Computed values

Within PET-OMAD-S (machine-learned potential), Ti2V2Si2C in Cm (at 12 GPa) is found to have an atomic volume of 12.1 Å³/atom.
indium manganese zinc fluoride (In2MnZnF6) in Fm-3m was studied in HSEsol, where its total magnetic moment per atom equals 0.50 Bohr magnetons per atom.
the Ti-Cu compound TiCu2 in Cmcm was studied in r2SCAN+rVV10, where its near-Fermi-level density of states (DOS, window half-width ≈ 0.2 eV) equals 0.511 states/eV per atom.
Within LAK, the Zr-Cu-Bi compound Zr6CuBi2 in P-62m is found to have a near-Fermi-level density of states (DOS, window half-width ≈ 0.2 eV) of 0.691 states/eV per atom.
NiAgCu6 in P2/m (at 2.5 GPa) was studied in DFT-r2SCAN, where its near-Fermi-level density of states (DOS, window half-width ≈ 0.2 eV) equals 0.345 states/eV per atom.
Within GAM, potassium palladium silver oxide (K5PdAgO2) in P4/mmm is found to have a formation energy of -0.56 eV atom⁻¹.
GaIn5As3Sb3 in Pmm2 was studied in SevenNet-l3i5 (machine-learned potential), where its lowest zone-centre optic mode frequency (negative when imaginary) equals 32.06 cm⁻¹.
Within DFT-PBEsol, BaBi2 in P21/m is found to have a Debye temperature (elastic) of 146.5 K.
Within PBE0, SrO6Br2 in C2/c is found to have an atomic volume of 16.8 Å³/atom.
the Fe-Co compound Fe2Co in I4/mmm was studied in DFT-r2SCAN, where its formation energy equals -0.18 eV atom⁻¹.
Within TM, barium scandium tin oxide (Ba2ScSnO6) in P4/mmm (ordered, space group P4/mmm, 33% unlike pairs) is found to have a near-Fermi-level density of states (DOS, window half-width ≈ 0.4 eV) of 0.717 states/eV per atom.
Sb2S2Se in Immm was studied in PET-OMat-S (machine-learned potential), where its atomic volume equals 28.3 Å³/atom.